LAK on r2SCAN geometries run on amorphous In-Ga-Zn oxide (In:Ga:Zn = 2:1:1), O atom (bonded to 3 In and 1 Ga; to 2 In and 1 Ga without the defect; 3.37 Å from the defect) at an O vacancy with one H 3.7 Å away (charge -1; as H on metal; the missing O was bonded to 1 In, 1 Ga and 1 Zn; the metals nearest to the vacant site are In at 2.2 Å, In at 2.6 Å, Ga at 3.3 Å, Zn at 3.6 Å and Ga at 3.8 Å) (remark: such values missed their lab check; a learned potential made the glass; it may ionize in a larger cell; metals trap two of the electrons, and in HSE06 such forms are almost never as stable as charge +1; includes a lasting rearrangement of the glass) finished: ¹⁷O C_Q = -3.21 MHz